DFT results

When gaseous Sc(NH2)(OEt)2 (name: amidodiethoxoscandium) is calculated with ωB97M-V without VV10//ωB97X-D3(BJ) (remark: not checked against measurements), the static electronic polarizability (α_xx + α_yy + α_zz)/3 is 15.8 Å^3.

We ran ωB97M-V without VV10//ωB97X-D3(BJ) on gaseous NbO(OH)(OiPr)2 (name: hydroxodiisopropoxooxoniobium) (remark: not checked against measurements) and found that its static electronic polarizability (α_xx + α_yy + α_zz)/3 is 19.2 Å^3.

We ran ωB97M-V without VV10//ωB97X-D3(BJ) on gaseous P(OH)(OiPr)2 (name: hydroxydiisopropoxyphosphine) (remark: not checked against measurements) and found that its static electronic polarizability (α_xx + α_yy + α_zz)/3 is 17.0 Å^3.

When gaseous BMe2(dmae) (name: (2-dimethylaminoethoxy)dimethylborane) is calculated with ωB97M-V without VV10//ωB97X-D3(BJ) (remark: not checked against measurements), the static electronic polarizability (α_xx + α_yy + α_zz)/3 is 14.8 Å^3.